Simulation summary

Formula	Case	Theory	Remark	Transition-state energy (relative to the separated reactants) [eV]	Activation barrier (from the adsorbed state) [eV]	Reaction energy (from the separated reactants to the adsorbed products) [eV]	Reaction energy (from the separated reactants to the separated products) [eV]
non-crystalline HfO₂ with 6.7 surface OH groups per square nanometer	reaction O-[C3H9Si]* + Hf(NO3)4 → O-Hf(NO3)3* + [C3H9Si]NO3 at a full inhibitor layer of (dimethylamino)trimethylsilane (bound by SiMe3(NMe2) + H* → SiC3H9* + C2H7N; 2.5 per nm²), less one molecule per cell,, slab cell with a surface area of 1.19 nm²	ωB97M-V//r2SCAN+rVV10	not checked against measurements; one patch of a glass that a learned potential made	-0.34	2.08	-0.87	-0.24